hexagonal NaCa2Bi3 (P-62m) by rev-vdW-DF2 => mass per unit volume 5.80 g cm⁻³, E_hull (compound itself excluded from the hull) 101 meV atom⁻¹, D(EF) 0.48 per eV per atom
Li3Ti3VPt4In4 (R3m) by r2SCAN+rVV10 => mass per unit volume 9.83 g cm⁻³, E_hull (compound itself excluded from the hull) 48 meV atom⁻¹, crystal binding energy relative to isolated atoms 4.64 eV atom⁻¹
trigonal Li2InGa2Ge2As (P3m1) by r2SCAN+rVV10 => mass per unit volume 5.07 g cm⁻³, E_hull (compound itself excluded from the hull) 27 meV atom⁻¹
rhombohedral CaMgMn2O4 (R-3m) by r2SCAN meta-GGA => mass per unit volume 4.45 g cm⁻³, E_hull (compound itself excluded from the hull) 72 meV atom⁻¹, crystal binding energy relative to isolated atoms 5.13 eV atom⁻¹
Y2Cu3Al5 (P4mm) by r2SCAN meta-GGA => mass per unit volume 4.76 g cm⁻³, E_hull (compound itself excluded from the hull) 33 meV atom⁻¹, crystal binding energy relative to isolated atoms 4.26 eV atom⁻¹, D(EF) 0.35 per eV per atom
tetragonal NaBa3Ca3 (I4mm) by r2SCAN meta-GGA => mass per unit volume 2.50 g cm⁻³, E_hull (compound itself excluded from the hull) 27 meV atom⁻¹, crystal binding energy relative to isolated atoms 1.91 eV atom⁻¹, D(EF) 0.74 per eV per atom
rhombohedral B22P3S4 (R-3m) by r2SCAN meta-GGA => mass per unit volume 2.51 g cm⁻³, E_hull (compound itself excluded from the hull) 9 meV atom⁻¹, crystal binding energy relative to isolated atoms 5.81 eV atom⁻¹
monoclinic ScTi5N6 (C2/m) by r2SCAN meta-GGA => mass per unit volume 5.23 g cm⁻³, E_hull (compound itself excluded from the hull) 9 meV atom⁻¹, crystal binding energy relative to isolated atoms 6.66 eV atom⁻¹, D(EF) 0.36 per eV per atom